Computed values

| formula | system | functional | remark | result |
|---|---|---|---|---|
| amorphous InGaZnO4 | O atom (of a hydroxyl; neighbours Zn at 2.03 Å (which has 4 O), In at 2.19 Å (5 O), Zn at 2.42 Å (5 O); H at 0.977 Å; 0.98 Å from the defect) at interstitial H (charge +1; as a hydroxyl; nearest metals Ga at 2.3 Å, Zn at 2.5 Å, Zn at 2.5 Å, In at 2.6 Å and Zn at 2.7 Å), convolved with a 1 eV broadening function, energies calibrated on the observed peak of ZnO | r2SCAN with a full core hole | not checked against measurements; a learned potential made the glass | O K-edge absorption cross section at the 1st of 2 peaks 1.33 Mb; O K-edge XAS peak cross-section (peak 2 of 2) 0.92 Mb |
| non-crystalline In–Ga–Zn oxide with [In]:[Ga]:[Zn] = 2:1:1 | O atom (neighbours Ga at 1.92 Å (which has 4 O), In at 2.11 Å (5 O), In at 2.25 Å (6 O), In at 2.45 Å (5 O)), defect-free, melt-quenched sample 3, broadened by 1 eV, energy scale aligned to the experimental peak of ZnO | r2SCAN with a full core hole | not checked against measurements; a learned potential made the glass | O K-edge absorption cross section at the 1st of 4 peaks 1.23 Mb; O K-edge XAS peak cross-section (peak 2 of 4) 0.80 Mb; O K-edge absorption cross section at the 3rd of 4 peaks 0.64 Mb; σ_peak (O K-edge, peak 4 of 4) 0.48 Mb |
| non-crystalline In–Ga–Zn oxide with [In]:[Ga]:[Zn] = 3:1:1 | O atom (neighbours Ga at 1.82 Å (which has 4 O), In at 2.07 Å (5 O), In at 2.09 Å (6 O)), defect-free, melt-quenched sample 4, broadened by 1 eV, energy scale aligned to the experimental peak of ZnO | r2SCAN with a full core hole | not checked against measurements; a learned potential made the glass | O K-edge absorption cross section at the 1st of 4 peaks 1.04 Mb; O K-edge XAS peak cross-section (peak 2 of 4) 0.81 Mb; O K-edge absorption cross section at the 3rd of 4 peaks 0.66 Mb; σ_peak (O K-edge, peak 4 of 4) 0.41 Mb |
| amorphous oxide of In and Ga in the atomic ratio 1:1 | O atom (neighbours Ga at 1.88 Å (which has 5 O), In at 2.05 Å (6 O), In at 2.32 Å (7 O)), defect-free, melt-quenched sample 1, broadened by 1 eV, energy scale aligned to the experimental peak of ZnO | r2SCAN with half a core hole | not checked against measurements; a learned potential made the glass | O K-edge absorption cross section at the 1st of 4 peaks 1.25 Mb; O K-edge XAS peak cross-section (peak 2 of 4) 0.88 Mb; O K-edge absorption cross section at the 3rd of 4 peaks 0.69 Mb; σ_peak (O K-edge, peak 4 of 4) 0.65 Mb |
| amorphous In-Ga-Zn oxide (In:Ga:Zn = 5:1:3) | O atom (neighbours Zn at 1.95 Å (which has 4 O), Ga at 2.06 Å (5 O), In at 2.10 Å (5 O), In at 2.34 Å (6 O)), defect-free, quenched sample 4, 1 eV broadening, energy scale calibrated to ZnO's measured peak | r2SCAN with a full core hole | not checked against measurements; a learned potential made the glass | O K-edge absorption cross section at the 1st of 3 peaks 1.08 Mb; O K-edge XAS peak cross-section (peak 2 of 3) 0.79 Mb; O K-edge absorption cross section at the 3rd of 3 peaks 0.45 Mb |
| non-crystalline In–Ga–Zn oxide with [In]:[Ga]:[Zn] = 1:1:2 | O atom (of a hydroxyl; neighbours Ga at 1.91 Å (which has 4 O), Zn at 2.00 Å (4 O); H at 0.968 Å; 0.97 Å from the defect) at interstitial H (charge +1; as a hydroxyl; nearest metals Ga at 2.4 Å, Zn at 2.5 Å, Ga at 3.2 Å, In at 3.3 Å and In at 3.6 Å), convolved with a 1 eV broadening function, energies calibrated on the observed peak of ZnO | r2SCAN with a full core hole | not checked against measurements; a learned potential made the glass | σ_abs at the only O K-edge peak 1.81 Mb |
| amorphous In2O3 | O atom (neighbours In at 2.14 Å (which has 5 O), In at 2.14 Å (5 O), In at 2.15 Å (5 O), In at 2.23 Å (5 O)), defect-free, quenched sample 4, 1 eV broadening, energy scale calibrated to ZnO's measured peak | r2SCAN with a full core hole | not checked against measurements; a learned potential made the glass | O K-edge absorption cross section at the 1st of 2 peaks 1.06 Mb; O K-edge XAS peak cross-section (peak 2 of 2) 0.98 Mb |
| amorphous In-Zn oxide (In:Zn = 1:3) | O atom (neighbours Zn at 1.96 Å (which has 4 O), Zn at 2.02 Å (4 O), Zn at 2.03 Å (4 O), In at 2.13 Å (5 O)), defect-free, quenched sample 1, 1 eV broadening, energy scale calibrated to ZnO's measured peak | r2SCAN with half a core hole | not checked against measurements; a learned potential made the glass | O K-edge absorption cross section at the 1st of 3 peaks 0.93 Mb; O K-edge XAS peak cross-section (peak 2 of 3) 0.95 Mb; O K-edge absorption cross section at the 3rd of 3 peaks 0.52 Mb |
| amorphous Ga2O3 | O atom (neighbours Ga at 1.85 Å (which has 4 O), Ga at 1.87 Å (5 O), Ga at 1.90 Å (5 O)), defect-free, quenched sample 4, 1 eV broadening, energy scale calibrated to ZnO's measured peak | LAK with a full core hole on r2SCAN geometries | not checked against measurements; a learned potential made the glass | O K-edge absorption cross section at the 1st of 3 peaks 1.21 Mb; O K-edge XAS peak cross-section (peak 2 of 3) 0.75 Mb; O K-edge absorption cross section at the 3rd of 3 peaks 0.71 Mb |
| non-crystalline In–Ga–Zn oxide with [In]:[Ga]:[Zn] = 1:3:6 | O atom (neighbours Ga at 1.89 Å (which has 4 O), Ga at 1.90 Å (4 O), Ga at 1.91 Å (4 O)), defect-free, melt-quenched sample 4, broadened by 1 eV, energy scale aligned to the experimental peak of ZnO | r2SCAN with half a core hole | not checked against measurements; a learned potential made the glass | σ_abs at the only O K-edge peak 1.30 Mb |
| non-crystalline In–Ga–Zn oxide with [In]:[Ga]:[Zn] = 3:1:2 | O atom (neighbours In at 2.11 Å (which has 6 O), In at 2.17 Å (6 O), In at 2.19 Å (5 O), Zn at 2.23 Å (5 O)), defect-free, melt-quenched sample 3, broadened by 1 eV, energy scale aligned to the experimental peak of ZnO | r2SCAN with a full core hole | not checked against measurements; a learned potential made the glass | O K-edge absorption cross section at the 1st of 4 peaks 0.86 Mb; O K-edge XAS peak cross-section (peak 2 of 4) 0.75 Mb; O K-edge absorption cross section at the 3rd of 4 peaks 0.81 Mb; σ_peak (O K-edge, peak 4 of 4) 0.83 Mb |